crystal; space group; theory; result
Sn-Bi compound SnBi; I4̄m2; PET-OMat-S (machine-learned potential); cell volume per atom 31.7 Å3/atom
Ga₄SbN₃; P4̄3m; DFT (PBEsol); DOS near E_F (about ±0.2 eV) 0.276 states/eV per atom